Simulation summary

MgO (Fm-3m), Na<sub>Mg</sub>-v<sub>O</sub> pair, charge 0, spin 1/2, about C4v symmetry, nucleus: Mg with 5 O at 2.02 to 2.10 Å, 3.13 Å from the atom with the most spin, mean of 4 alike; PBEsol on HSE06 geometries; C<sub>Q</sub>(²⁵Mg) 5.97 MHz; Voronoi spin population of the atom 0.119 electrons
the reaction SiH3CH3* → CH3* + SiH3* on Si-terminated tetragonal MoSi2(112) precovered with 4.0 N(CH3)2 per nm², 1.24 nm² cell; harmonic transition-state theory on RPBE//rev-vdW-DF2 (remark: an adsorbed state may be short-lived; the barrier may be too low, as DFT didn't follow the whole path); log10 k<sub>b</sub> (s⁻¹ per site, unit coverages) at 300 °C 0.7